Computed values

solid Ga(BH4)(Me)2 (P212121 molecular crystal, primitive cell of 4 formula units) was studied in rev-vdW-DF2, where its average length of the Ga–C bonds equals 1.952 Å, its average length of the Ga–B bonds equals 2.295 Å, its closest approach of carbon and boron atoms in different molecules equals 3.44 Å, its closest approach of carbon and hydrogen atoms in different molecules equals 2.94 Å, its shortest intermolecular hydrogen–hydrogen contact distance equals 2.38 Å and its closest approach of gallium and boron atoms in different molecules equals 3.34 Å.